First-principles data

rev-vdW-DF2//r2SCAN+rVV10 run on non-crystalline Al₂O₃ with 7.2 surface OH groups per square nanometer, reaction [C4H10O3P]* + Mo(PhEt)2 → [C4H10O3P]Mo(PhEt)* + PhEt (Mo(PhEt)2 = bis(ethylbenzene)molybdenum) at a full inhibitor layer of butylphosphonic acid (bound by BuPO3H2 + OH* → PC4H10O3* + H2O; 5.4 per nm²), 1.11 nm² cell (remark: not checked against measurements; from a constrained structure, not a true saddle; one patch of a glass that a learned potential made; the constraint may raise the top; the reference layer relaxed to a lower form; the slab has a lower form) finished: TS energy relative to separated reactants = 3.42 eV
harmonic transition-state theory on RPBE//rev-vdW-DF2 run on formation of MoO₂Cl* and NH* from MoO₂(NH)Cl* on the Mo/N-terminated (001) facet of β-phase Mo₂N finished: log10(k_rev/s⁻¹) at 300 °C, per site at unit coverages = 4.9
r2SCAN ΔSCF on r2SCAN+rVV10 geometries run on Ru(0001) surface with a 1/4 ML p(2×2) oxygen adlayer in hcp hollow sites, C atom (bonded to 2 H and 2 C; one of 2 alike) of intact adsorbed tricarbonyl(1,3-cyclohexadiene)ruthenium, coverage 0.99 per nm² (remark: its lab check passed, but had no case like this) finished: C 1s XPS peak position on a Fermi-referenced binding-energy scale calibrated with one measured line = 284.67 eV
LAK on r2SCAN geometries run on F-43m GaAs containing 6.9×10²⁰ cm⁻³ of Se_As defects (3.12% of As sites), periodic array of neutral dopants, at the undoped r2SCAN lattice, no spin-orbit coupling (remark: the same calculation in HSE06 missed its lab check) finished: rigid-band blue shift of the absorption edge of the undoped host at the same electron density = 0.644 eV, optical effective mass of the undoped host in the rigid-band approximation at the same electron concentration = 0.212 m_e, rigid-band unscreened plasma energy of the pristine host at equal electron density = 2.11 eV
r2SCAN + spin-orbit coupling + Boltzmann transport with a constant relaxation time run on Y₂Ir₃Si₅ (Ibam, no. 72), r2SCAN structure, axes c < a < b (remark: the same calculation in r2SCAN missed its lab check on Hall coefficients for a constant mean free path) finished: normal Hall coefficient at 295 K (low field along a, negative for n-type conduction) = 9.68 ×10⁻¹⁰ m³/C, normal Hall coefficient at 295 K (low field along b, negative for n-type conduction) = -2.04 ×10⁻¹⁰ m³/C, 295 K low-field ordinary Hall coefficient (B along c, electrons negative, holes positive) = 8.60 ×10⁻¹⁰ m³/C, ordinary RH at 295 K (low-field limit, directional average, negative if electron-like) = 5.41 ×10⁻¹⁰ m³/C
transition-state theory on HSE06-D3(BJ)//r2SCAN+rVV10 run on hydroxylated monoclinic ZrO2(-111), with 4.5 bridging OH per nm², reaction O-H* + Ru(EtCp)(NC4H4) → O-Ru(EtCp)* + pyrrole (Ru(EtCp)(NC4H4) = (ethylcyclopentadienyl)(pyrrolyl)ruthenium), 1.33 nm² cell, gas at 10 Pa (remark: r2SCAN+rVV10 missed its lab check on sticking probabilities; a higher saddle may lie on the way; a lower path may exist) finished: base-10 logarithm of the per-site net rate in s⁻¹ at 150 °C, assuming no competing reactions = -3.9, base-10 logarithm of the per-site net rate in s⁻¹ at 250 °C, assuming no competing reactions = -0.5, base-10 logarithm of the per-site net rate in s⁻¹ at 350 °C, assuming no competing reactions = 1.2, base-10 logarithm of the per-site net rate in s⁻¹ at 450 °C, assuming no competing reactions = 1.1
DFT-r2SCAN run on t-HfO₂, point defect Zr_Hf (remark: this charge state isn't settled) finished: nearest-neighbour Zr–O distance, charge state +2 = 2.02 Å, off-center distance of the Zr dopant, charge state +2 = 0.30 Å, nearest-neighbour Zr–O distance, charge state -4 = 2.20 Å, off-center distance of the Zr dopant, charge state -4 = 0.40 Å
HSE06-D3(BJ)//r2SCAN+rVV10 run on Si₀.₅Ge₀.₅(100) surface with OH on the Si atom and H on the Ge atom of every dimer, on alternating sides of the dimer row, etch step (*Ge)(*GeH)(*Si)Si(OH) + HF(g) + HF(g) → (*Ge)(*GeH)SiF(OH) + *SiH + HF(g) (HF breaking the Si-Si back bond, with a second HF as the proton's relay), at the Si that starts bonded to O at 1.66, Si at 2.36, Ge at 2.40 and Ge at 2.47 Å, whose 2.36 Å bond breaks, 1.22 nm² cell (remark: not checked against measurements; one random arrangement of the alloy) finished: ΔE_ads of the co-adsorbed reactant pair (negative if favorable) = -1.33 eV, E_rxn (non-interacting products minus non-interacting reactants) = -0.71 eV, net energy change from separated reactants to separated products at the best site located = -0.86 eV, energy of the adsorbed products relative to the separated reactants = -1.15 eV
PBEsol ΔSCF on r2SCAN geometries run on alpha-quartz SiO₂, S_O–B_Si pair, charge -1, atom: Si with 3 O at 1.63 to 1.64 Å and 1 S at 2.04 Å, 2.0 Å from the defect (remark: such values missed their lab check; the frozen core may make Si's shifts 10 to 20% too large) finished: Si 2p binding energy shift with respect to the pristine bulk = -1.63 eV
DFT (LDA) run on SrHfO₃ perovskite with 2 Al on Hf sites and 1 oxygen vacancy per 8 f.u., lowest arrangement found, stress-free, space group Amm2, pseudocubic axes a ≤ b ≤ c, single domain at 0 K and fixed strain (remark: not checked against measurements) finished: c-axis relative permittivity between −1 and +1 MV/cm = 28.8, induced polarization along c at 1 MV/cm = 2.46 μC/cm², charged energy density for a c-axis field of 1 MV/cm = 1.23 J/cm³
rev-vdW-DF2 run on the reaction Al(N(CH3)2)* + H* → Al* + HN(CH3)2* on Al-terminated Al3Ta(110) (remark: this method missed its lab check; a lower minimum lies just before the saddle) finished: E_act vs. separately adsorbed reactants = 1.00 eV
r2SCAN+rVV10 run on (101̄0) face of AlN with one F adsorbed on each topmost Al site and one H on each topmost N site, etch step *AlF + *NH + HCl(g) → *AlF-Cl + *NH-H (HCl splitting its H-Cl bond over AlF and NH), 0.93 nm² cell (remark: so low a frequency is only rough) finished: lower bound on the wavenumber of the unstable (imaginary) mode at the TS = 169 1/cm